Calculated properties

When the one-electron reduction of aqueous [TiOCl₂(H₂O)₃] to [TiCl₂(OH)₂(H₂O)₂]⁻ is calculated with r²SCAN-D4/SMD//B3LYP-D4 with no outer waters and a literature proton hydration energy (remark: the same calculation in ωB97M-V/SMD missed its lab check; the method's mean absolute error on like measurements is 0.26 V; a structure keeps a stray imaginary mode), the standard reduction potential vs SHE is -0.82 V.
We ran rev-vdW-DF2 on Ti(CH₃)Cl₃(ads) → Ti(CH₂)Cl₃(ads) + H(ads) on Al₃Ti(110) (Al termination, Cl precoverage 10.0 nm⁻²) (lateral cell area: 1.4 nm²) (remark: this method missed its lab check on clean surfaces' barriers; the layer has a lower arrangement that the search missed; the surface itself rearranges; the layer rearranges into a higher form than its reference, and a lower one may exist; may include a further rebuilding of the surface; a lower path may have been missed) and found that its energy of the transition state relative to the gas-phase reactant is 1.83 eV.
When Se_Si-Pt_Si in diamond cubic silicon in Fd3̄m (ground-state structure at each charge state q) is calculated with DFT-r2SCAN, the lowest principal value of the elastic dipole (positive if it expands the crystal) (charge +1, Fermi level at the valence band top) is -6.4 eV, the middle principal value of the elastic dipole (positive if it expands the crystal) (charge +1, Fermi level at the valence band top) is 1.3 eV and the highest principal value of the elastic dipole (positive if it expands the crystal) (charge +1, Fermi level at the valence band top) is 10.3 eV.
When an Agᵢ center in orthorhombic tantalum(V) nitride is calculated with DD-RSH-CAM (remark: a lower state may be missing; a further charge may be stable; this method missed its lab check), the lowest stable charge is 0.00 e.
When a Pt_Zn center in B4 zinc oxide (charge -1, spin 1/2, about Cs symmetry, nucleus: Zn with 4 O at 1.95 to 2.02 Å, 3.73 Å from the atom with the most spin) is calculated with DFT-HSE06 (remark: the isotropic part lacks core polarization), the principal ⁶⁷Zn hyperfine value (smallest in size) is 6.79 MHz, the principal ⁶⁷Zn hyperfine value (middle in size) is 7.21 MHz and the principal ⁶⁷Zn hyperfine value (largest in size) is 9.06 MHz.
We ran LAK on r²SCAN geometries on an O atom (bonded to 1 In and 2 Ga; 3.69 Å from the defect) at interstitial H (charge -1; as a hydroxyl; nearest metals Ga at 2.5 Å, In at 2.7 Å, Ga at 2.8 Å, Ga at 3.0 Å and In at 3.1 Å) in amorphous indium-gallium oxide (1:2 In:Ga) (remark: such values missed their lab check; a learned potential made the glass; metals trap two of the electrons, and in HSE06 such forms are almost never as stable as charge +1) and found that its quadrupole coupling C_Q of ¹⁷O is 5.01 MHz.
When a surface Co atom (bonded to 9 Co, and to F of the adsorbate; 0.1 Å above the adsorbate-free surface's top heavy atom; one of 6 alike) beside intact adsorbed WF6 on bare Co(0001) (coverage 1.19 per nm²) is calculated with PBEsol ΔSCF on r²SCAN+rVV10 geometries (remark: its lab check passed, but had no case like this; partly dissociated, with a bond stretched by over 18%; about the mean of a spin-split line), the core-level Co 2p3/2 binding-energy shift (relative to the substrate's own line) is -0.16 eV.
When an O vacancy with 2 N in place of 2 O beside it near the interface of SiO2 on the polar faces of GaN (0.7 Å into the amorphous SiO2 from interface 1, the Ga face, (0001), of GaN against SiO2) is calculated with TASK (remark: one site in one model; shallow levels aren't counted; involves a charge at which two N have bonded as N2 or its anion; the defect moves or rebonds away from this site; includes a wider rearrangement of the stack; its depth differs with its charge), the stable charge with the Fermi level at the VBM of GaN is 3 e and the stable charge with the Fermi level at the CBM of GaN is -1 e.